atomic N adsorbed on bare Si(111), with adatoms and rest atoms (2×2) (coverage 0.65 per nm²) was studied in r2SCAN+rVV10, where its surface distortion energy equals 0.51 eV, its adsorbate-slab interaction energy, excluding deformation energies equals -5.69 eV, its dispersion component of the adsorption energy from the nonlocal correlation functional equals -0.05 eV, its zero-point vibrational energy difference upon adsorption equals 0.10 eV and its maximum adsorbate vibrational wavenumber (harmonic approximation) equals 962 cm⁻¹.

Sn(NMe2)4 adsorbed on bare wurtzite ZnO(10-10) (coverage 0.75 per nm², intact) was studied in r2SCAN+rVV10, where its surface distortion energy equals 0.95 eV, its adsorbate strain energy (distortion/interaction analysis) equals 2.03 eV, its adsorbate-slab interaction energy, excluding deformation energies equals -6.60 eV and its dispersion component of the adsorption energy from the nonlocal correlation functional equals -0.97 eV.

amorphous HfO2 with 6.7 F per nm², with adsorbed Si2H6 (0.84 intact molecules per nm²) was studied in r2SCAN+rVV10 (remark: one small patch, and a learned potential made the glass; the surface is metastable, as it has a lower form), where its surface distortion energy equals 0.09 eV, its adsorbate strain energy (distortion/interaction analysis) equals 0.04 eV, its adsorbate-slab interaction energy, excluding deformation energies equals -0.81 eV and its dispersion component of the adsorption energy from the nonlocal correlation functional equals -0.32 eV.

Within r2SCAN+rVV10, HNMe2 adsorbed on fluorinated α-Al2O3(0001), with 5.1 terminal F and 5.1 bridging F per nm² (0.73 intact molecules per nm²) (remark: a bond of the surface opens) is found to have a surface distortion energy of 1.18 eV, an adsorbate strain energy (distortion/interaction analysis) of 0.09 eV, an adsorbate-slab interaction energy, excluding deformation energies of -3.22 eV and a dispersion component of the adsorption energy from the nonlocal correlation functional of -0.30 eV.

SiMe3(NMe2) adsorbed on GaN(0001), with H on three in four of the top Ga atoms (0.95 intact molecules per nm²) was studied in r2SCAN+rVV10 (remark: the slab has an unscreened polarization field), where its surface distortion energy equals 0.22 eV, its adsorbate strain energy (distortion/interaction analysis) equals 0.29 eV, its adsorbate-slab interaction energy, excluding deformation energies equals -1.56 eV and its dispersion component of the adsorption energy from the nonlocal correlation functional equals -0.44 eV.

RuCpEt(CO)2 adsorbed on bare Cu(111) (1.14 intact molecules per nm²) was studied in r2SCAN+rVV10, where its surface distortion energy equals 0.12 eV, its adsorbate strain energy (distortion/interaction analysis) equals 1.79 eV, its adsorbate-slab interaction energy, excluding deformation energies equals -2.75 eV and its dispersion component of the adsorption energy from the nonlocal correlation functional equals -0.92 eV.

InMe3 adsorbed on Ge(100)-(2×1), with one SH and one H on each dimer, and every SH on the same side of the row (coverage 0.78 per nm², intact) was studied in r2SCAN+rVV10 (remark: at best metastable, as a reacted form is lower in r2SCAN+rVV10), where its surface distortion energy equals 0.04 eV, its adsorbate strain energy (distortion/interaction analysis) equals 0.06 eV, its adsorbate-slab interaction energy, excluding deformation energies equals -0.85 eV and its dispersion component of the adsorption energy from the nonlocal correlation functional equals -0.33 eV.

atomic N adsorbed on β-Si3N4(10-10) with 4.5 NH2 and 4.5 NH per nm² (coverage 0.76 per nm²) was studied in r2SCAN+rVV10 (remark: at best metastable, as a reacted form is lower in r2SCAN+rVV10; a bond of the surface opens), where its surface distortion energy equals 3.29 eV, its adsorbate-slab interaction energy, excluding deformation energies equals -4.80 eV, its dispersion component of the adsorption energy from the nonlocal correlation functional equals -0.09 eV, its zero-point vibrational energy difference upon adsorption equals 0.11 eV and its maximum adsorbate vibrational wavenumber (harmonic approximation) equals 1209 cm⁻¹.

BF3 on a fluorinated rutile SnO2(110) slab with 4.7 terminal and 4.7 bridging F per square nanometre (0.78 intact molecules per nm²) was studied in r2SCAN+rVV10, where its surface distortion energy equals 0.03 eV, its adsorbate strain energy (distortion/interaction analysis) equals 0.05 eV, its adsorbate-slab interaction energy, excluding deformation energies equals -0.53 eV, its dispersion component of the adsorption energy from the nonlocal correlation functional equals -0.18 eV, its zero-point vibrational energy difference upon adsorption equals 0.02 eV and its maximum adsorbate vibrational wavenumber (harmonic approximation) equals 1460 cm⁻¹.

MoO2Cl2 on the SrO-terminated, hydroxylated tetragonal SrTiO3(001) surface (3.3 nm⁻² OH bridging two Sr atoms, 3.3 nm⁻² lattice OH) (0.83 intact molecules per nm²) was studied in r2SCAN+rVV10 (remark: the real surface's reconstruction is left out; the surface is metastable, as it has a lower form; at best metastable, as a reacted form is lower in r2SCAN+rVV10), where its surface distortion energy equals 1.90 eV, its adsorbate strain energy (distortion/interaction analysis) equals 2.80 eV, its adsorbate-slab interaction energy, excluding deformation energies equals -8.13 eV, its dispersion component of the adsorption energy from the nonlocal correlation functional equals -0.49 eV, its zero-point vibrational energy difference upon adsorption equals 0.03 eV and its maximum adsorbate vibrational wavenumber (harmonic approximation) equals 930 cm⁻¹.

MoF6/TiN(111) (Ti-terminated, clean) (1.08 intact molecules per nm²) was studied in r2SCAN+rVV10 (remark: the slab's magnetism is unchecked; the slab's magnetism is probably much exaggerated; at best metastable, as a reacted form is lower in r2SCAN+rVV10), where its surface distortion energy equals 0.11 eV, its adsorbate strain energy (distortion/interaction analysis) equals 2.71 eV, its adsorbate-slab interaction energy, excluding deformation energies equals -7.36 eV and its dispersion component of the adsorption energy from the nonlocal correlation functional equals -0.29 eV.

Within r2SCAN+rVV10, CoCp2 adsorbed on bare Rh(111) (1.01 intact molecules per nm²) (remark: partly dissociated, with a bond stretched by over 18%) is found to have a surface distortion energy of 0.46 eV, an adsorbate strain energy (distortion/interaction analysis) of 6.05 eV, an adsorbate-slab interaction energy, excluding deformation energies of -9.87 eV and a dispersion component of the adsorption energy from the nonlocal correlation functional of -1.20 eV.

adsorbed F2 on fluorinated bixbyite-phase In2O3(111) with a bridging F density of 3.4 nm⁻² (0.56 intact molecules per nm²) was studied in r2SCAN+rVV10 (remark: at best metastable, as a reacted form is lower in r2SCAN+rVV10), where its surface distortion energy equals 0.14 eV, its adsorbate strain energy (distortion/interaction analysis) equals 0.52 eV, its adsorbate-slab interaction energy, excluding deformation energies equals -1.12 eV, its dispersion component of the adsorption energy from the nonlocal correlation functional equals -0.11 eV, its zero-point vibrational energy difference upon adsorption equals 0.02 eV and its maximum adsorbate vibrational wavenumber (harmonic approximation) equals 545 cm⁻¹.

Within r2SCAN+rVV10, N2H4 on clean In0.5Ga0.5As(110) (0.69 intact molecules per nm²) (remark: the alloy is an ordered stand-in) is found to have a surface distortion energy of 0.17 eV, an adsorbate strain energy (distortion/interaction analysis) of 0.13 eV, an adsorbate-slab interaction energy, excluding deformation energies of -1.72 eV, a dispersion component of the adsorption energy from the nonlocal correlation functional of -0.19 eV, a zero-point vibrational energy difference upon adsorption of 0.08 eV and a maximum adsorbate vibrational wavenumber (harmonic approximation) of 3457 cm⁻¹.

MeSH adsorbed on bare monoclinic ZrO2(-111) (coverage 0.75 per nm², intact) was studied in r2SCAN+rVV10 (remark: at best metastable, as a reacted form is lower in r2SCAN+rVV10), where its surface distortion energy equals 0.16 eV, its adsorbate strain energy (distortion/interaction analysis) equals 0.05 eV, its adsorbate-slab interaction energy, excluding deformation energies equals -1.26 eV, its dispersion component of the adsorption energy from the nonlocal correlation functional equals -0.27 eV, its zero-point vibrational energy difference upon adsorption equals 0.05 eV and its maximum adsorbate vibrational wavenumber (harmonic approximation) equals 3143 cm⁻¹.

Within r2SCAN+rVV10, BF3 adsorbed on bare AlN(10-10) (coverage 1.08 per nm², intact) (remark: at best metastable, as a reacted form is lower in r2SCAN+rVV10; a bond of the surface opens) is found to have a surface distortion energy of 1.79 eV, an adsorbate strain energy (distortion/interaction analysis) of 2.87 eV, an adsorbate-slab interaction energy, excluding deformation energies of -5.22 eV, a dispersion component of the adsorption energy from the nonlocal correlation functional of -0.21 eV, a zero-point vibrational energy difference upon adsorption of 0.02 eV and a maximum adsorbate vibrational wavenumber (harmonic approximation) of 1284 cm⁻¹.